Simulation summary

Calculations on MgScSe2I [I-4m2, #119] with GW (G0W0@PBE) yield a theoretical direct band gap of 3.227 eV.
Calculations on CdAl4O7 [C2/c, #15] (+1.2% uniaxial strain along [100]) with DFT-r2SCAN yield a theoretical direct band gap of 3.771 eV.
Calculations on Sc2O2Se [I-4m2] with HSEsol yield a theoretical direct band gap of 1.812 eV.
Calculations on Ba2CaMoO6 [Fm-3m] with revTPSS yield a theoretical direct band gap of 2.186 eV.
With HSE06@PBE, we obtain for CdZnS2 [R3m, #160] (-1% biaxial strain in the (10-10) plane) a theoretical direct band gap of 2.389 eV.
Calculations on Ge4P2BrI [Cm, #8] (on the lattice of Ge4As2BrI) with RPBE (remark: doubtful: the gap is so narrow that the bands may be crossed or inverted) yield a theoretical direct band gap of 0.383 eV.
Calculations on MoZrSe4 [P-6m2, #187] with GFN1-xTB (tight binding) (remark: doubtful: it relaxed to a cell whose proportions differ from the given one's by over 8%) yield a theoretical direct band gap of 0.324 eV.
With HSE06@PBE, we obtain for LiZnP [F-43m] (+0.5% uniaxial strain along [001]) a theoretical direct band gap of 2.643 eV.
Measurements on unstrained InP (zincblende, F-43m) find a band gap of 1.29 eV (300 K). Calculations on zinc-blende indium phosphide (+2% uniaxial strain along [111], other dimensions held) with DFT-HSE06 yield a theoretical direct band gap of 1.107 eV.
Calculations on ZrSn3S8 [R-3m, #166] (+3% biaxial strain in the (0001) plane) with PBE0@PBE yield a theoretical direct band gap of 2.071 eV.
As measured, unstrained BaTiO3 (tetragonal, P4mm) has a smallest direct gap of 3.05 eV (single crystal, 298 K, from k^2 extrapolation, optical absorption edge). With DFT-PBE, we obtain for rhombohedral barium titanate (+1.6% biaxial strain in the (0001) plane) a theoretical direct band gap of 3.198 eV.
Calculations on Ti2PtNiGe2 [P-4m2] with DFT-r2SCAN yield a theoretical direct band gap of 0.743 eV.